Calculated properties

formula, symmetry, functional, result
Ba2MnTeO6, "Fm-3m, #225", r2SCAN+U, "electrons per atom (filled shells, Te 5p) 1.2; band centre from the valence band top (filled shells, Te 5p) -6.37 eV; electrons per atom (filled shells, O 2p) 5.2; band centre from the valence band top (filled shells, O 2p) -3.14 eV"
C4H4CdN10, Pbcn, r2SCAN+rVV10, "electrons per atom (filled shells, H 1s) 0.5; band centre from the valence band top (filled shells, H 1s) -8.02 eV"
LaSbTe, "I4/mmm, #139", r2SCAN+rVV10, "electrons per atom (filled shells, La 5d) 2.0; electrons per atom (filled shells, La 4f) 0.2; band centre from the Fermi level (filled shells, La 4f) -1.39 eV; electrons per atom (filled shells, Sb 5s) 1.7; band centre from the Fermi level (filled shells, Sb 5s) -8.97 eV; electrons per atom (filled shells, Sb 5p) 3.4"
LaPdAl11, "C2/m, #12", r2SCAN meta-GGA, "electrons per atom (filled shells, La 5d) 2.4; band centre from the Fermi level (filled shells, La 5d) -2.74 eV; electrons per atom (filled shells, La 4f) 0.2; band centre from the Fermi level (filled shells, La 4f) -1.14 eV; electrons per atom (filled shells, Pd 4d) 9.3; band centre from the Fermi level (filled shells, Pd 4d) -4.62 eV"
ThNH, "F-43m, #216", r2SCAN meta-GGA, "electrons per atom (filled shells, Th 6d) 2.0; band centre from the valence band top (filled shells, Th 6d) -2.57 eV; electrons per atom (filled shells, Th 5f) 0.6; band centre from the valence band top (filled shells, Th 5f) -1.11 eV; electrons per atom (filled shells, N 2p) 3.9; band centre from the valence band top (filled shells, N 2p) -1.20 eV"
Rb2Pt(CN)4, "Imma, #74", r2SCAN meta-GGA, "electrons per atom (filled shells, Rb 4p) 6.0; band centre from the valence band top (filled shells, Rb 4p) -9.36 eV; electrons per atom (filled shells, Pt 5d) 8.6; band centre from the valence band top (filled shells, Pt 5d) -2.64 eV; electrons per atom (filled shells, C 2p) 2.6; band centre from the valence band top (filled shells, C 2p) -3.65 eV"
V2O3F3, "P1, #1", r2SCAN+U, "electrons per atom (filled shells, V 3d) 2.8; band centre from the valence band top (filled shells, V 3d) -4.18 eV; electrons per atom (filled shells, O 2p) 4.6; band centre from the valence band top (filled shells, O 2p) -3.58 eV; electrons per atom (filled shells, F 2p) 5.6; band centre from the valence band top (filled shells, F 2p) -4.68 eV"
La2Pd3GaSn4, "P-4m2, #115", r2SCAN meta-GGA, "electrons per atom (filled shells, Ga 4s) 1.1; band centre from the Fermi level (filled shells, Ga 4s) -6.87 eV; electrons per atom (filled shells, Ga 4p) 2.1; band centre from the Fermi level (filled shells, Ga 4p) -3.82 eV; electrons per atom (filled shells, Sn 5s) 1.3; band centre from the Fermi level (filled shells, Sn 5s) -7.82 eV"
FeCo3Pt, "P21/m, #11", r2SCAN meta-GGA, "electrons per atom (filled shells, Fe 3d) 6.6; band centre from the Fermi level (filled shells, Fe 3d) -3.26 eV; electrons per atom (filled shells, Co 3d) 7.7; band centre from the Fermi level (filled shells, Co 3d) -2.76 eV; electrons per atom (filled shells, Pt 5d) 9.0; band centre from the Fermi level (filled shells, Pt 5d) -4.04 eV"
Ca3Ga2Sb4, "Pnnm, #58", r2SCAN+rVV10, "electrons per atom (filled shells, Ga 4s) 1.2; band centre from the Fermi level (filled shells, Ga 4s) -7.27 eV; electrons per atom (filled shells, Ga 4p) 2.0; electrons per atom (filled shells, Sb 5s) 1.6; band centre from the Fermi level (filled shells, Sb 5s) -9.39 eV; electrons per atom (filled shells, Sb 5p) 4.2"
Ni2PTe2, "P63/mmc, #194", r2SCAN+rVV10, "electrons per atom (filled shells, Ni 3d) 8.8; band centre from the Fermi level (filled shells, Ni 3d) -2.77 eV; electrons per atom (filled shells, P 3p) 3.6; band centre from the Fermi level (filled shells, P 3p) -4.74 eV; electrons per atom (filled shells, Te 5s) 1.9; band centre from the Fermi level (filled shells, Te 5s) -11.80 eV"
Hf3Cr2Ga6, "Pmmn, #59", r2SCAN meta-GGA, "electrons per atom (filled shells, Hf 5d) 3.2; band centre from the Fermi level (filled shells, Hf 5d) -2.46 eV; electrons per atom (filled shells, Cr 3d) 5.0; band centre from the Fermi level (filled shells, Cr 3d) -2.26 eV; electrons per atom (filled shells, Ga 4s) 1.0; band centre from the Fermi level (filled shells, Ga 4s) -6.98 eV"